bare ruthenium(0001), tetrakis(dimethylamido)hafnium adsorbed on a full inhibitor layer of methoxytrimethylsilane (bound by SiMe3(OMe) → SiC4H11O* + ½ H2; 2.5 per nm²), less one molecule per cell,, 1.57 nm² supercell by r2SCAN+rVV10 → shortest distance from the molecule's Hf to the surface's Ru 3.04 Å, shortest distance from the molecule's N to the surface's Ru 2.17 Å, z(Hf, precursor) − z(top heavy atom, undisturbed layer) -1.7 Å, net QTAIM (Bader) charge of the adsorbed species 0.04 e